r2SCAN+rVV10//rev-vdW-DF2 predicts that the reaction O2* → 2 O* on Al/Cu-terminated η2-CuAl(001) (axes b < c < a) (remark: the same calculation in rev-vdW-DF2 missed its lab check; the saddle has no imaginary mode on a rigid slab; it probably has a faster way to split; the saddle is mainly another motion than the bond's breaking) has an activation barrier relative to the adsorbed reactant of 0.06 eV and a transition-state energy relative to the gas-phase reactant of -3.24 eV.
rev-vdW-DF2 gives the reaction Rh(EtCp)(cod)* → Rh(cod)* + (EtCp)* on Rh(211) precovered with 7.9 NH per nm² (1.78 nm² cell, cod: 1,5-cyclooctadiene) (remark: this method missed its lab check on clean surfaces' barriers; only an estimate, as no saddle converged) an activation barrier relative to the adsorbed reactant of 1.09 eV.
RPBE//rev-vdW-DF2 predicts that the dissociation of adsorbed N2H4 into 2 adsorbed NH2 on Ir(211) at a Cp precoverage of 1.6 nm⁻² (A = 1.82 nm²) has an activation barrier relative to the adsorbed reactant of 0.11 eV and a reverse activation barrier from the separately adsorbed products of 2.62 eV.
RPBE//rev-vdW-DF2 gives SiBr(a) → Br(a) + Si(a) on the Mo5Si3(110) surface terminated by Si an activation barrier relative to the adsorbed reactant of 1.00 eV.
r2SCAN+rVV10//rev-vdW-DF2 gives the surface reaction RhF6(ads) → RhF5(ads) + F(ads) on Al/Rh-terminated RhAl(110) with 15.8 Rh adatoms per nm² (A = 1.01 nm²) (remark: the same calculation in rev-vdW-DF2 missed its lab check on clean surfaces' barriers; the surface itself rearranges; may include the slab's own magnetism; the program warned about an electronic state) an activation barrier relative to the adsorbed reactant of 0.27 eV.
optB88-vdW//rev-vdW-DF2 predicts that SiHCl3* → SiHCl2* + Cl* on F-precovered, Si-terminated tetragonal MoSi2(112) (14.5 F/nm²) (A = 1.24 nm²) (remark: the same calculation in rev-vdW-DF2 missed its lab check on clean surfaces' barriers; the surface itself rearranges; the layer has a lower arrangement that the search missed; the layer rearranges into a higher form than its reference, and a lower one may exist; may include a further rebuilding of the surface) has an activation barrier relative to the adsorbed reactant of 3.14 eV.
optB88-vdW//rev-vdW-DF2 gives the reaction CH2N(CH2)CH2CH2N* → CH2N(CH)CH2CH2N* + H* on Co/Si-terminated CoSi2(110) (remark: the same calculation in rev-vdW-DF2 missed its lab check) an activation barrier relative to the adsorbed reactant of 0.73 eV.
rev-vdW-DF2 predicts that CH3O* → CH3* + O* over the clean Al-terminated D023-ZrAl3(110) surface (remark: this method missed its lab check) has an activation barrier relative to the adsorbed reactant of 1.37 eV.
optB88-vdW//rev-vdW-DF2 gives the reaction Sc(Me-amd)3* → Sc(CH3NC(CH3)NCH2)(Me-amd)2* + H* on Sc/Si-terminated ScSi(010) (axes c < a < b) (Me-amd: N,N'-dimethylacetamidinate) (remark: the same calculation in rev-vdW-DF2 missed its lab check) an activation barrier relative to the adsorbed reactant of 1.13 eV and a transition-state energy relative to the gas-phase reactant of -3.18 eV.
r2SCAN+rVV10//rev-vdW-DF2 gives the reaction Ni(acac)2* → Ni(CH3C(O)CHC(CH2)O)(acac)* + H* on Ni/Si-terminated NiSi(111) precovered with 3.9 I per nm² (1.54 nm² cell, acac: acetylacetonate) (remark: the same calculation in rev-vdW-DF2 missed its lab check on clean surfaces' barriers) an activation barrier relative to the adsorbed reactant of 1.56 eV and a transition-state energy relative to the gas-phase reactant of -0.77 eV.
r2SCAN+rVV10//rev-vdW-DF2 predicts that acetylacetonate ligand loss from Al(C2H5)2(acac)* on Al-terminated NiAl(100), leaving Al(C2H5)2* and acac* on the surface (acac: acetylacetonate) (remark: the same calculation in rev-vdW-DF2 missed its lab check; only an estimate, as no saddle converged) has an activation barrier relative to the adsorbed reactant of 1.20 eV and a transition-state energy relative to the gas-phase reactant of -2.37 eV.
r2SCAN+rVV10//rev-vdW-DF2 predicts that SiH4(ads) → SiH3(ads) + H(ads) on Si-terminated IrSi(011), axes b < a < c, at an Si precoverage of 7.6 nm⁻² (A = 1.57 nm²) (remark: the same calculation in rev-vdW-DF2 missed its lab check on clean surfaces' barriers) has an activation barrier relative to the adsorbed reactant of 0.20 eV, a reverse activation barrier from the separately adsorbed products of 1.37 eV and a transition-state energy relative to the gas-phase reactant of -0.12 eV.